reaction Ni(CH2CHCH)(Cp)* → Ni(Cp)* + CH2CHCH* on Al-terminated Ni2Al3(10-11) by rev-vdW-DF2 → Ni-C distance in the transition state (breaking bond) 2.57 Å, magnitude of the transition state's imaginary frequency (rigid slab) 80 cm-1, net Bader charge on the adsorbate in the transition state -3.29 e, zero-point correction to the forward barrier -0.02 eV